Computed values

Co-Ni-Ag compound Co3Ni2Ag3 [Cmmm]; GGA-PBEsol; mean interatomic distance between cobalt and its 12 nearest neighbouring atoms: 2.615 Å
Mn-Fe-Co compound Mn3FeCo4 [Pmm2]; GGA-PBEsol; mean interatomic distance between cobalt and its 12 nearest neighbouring atoms: 2.421 Å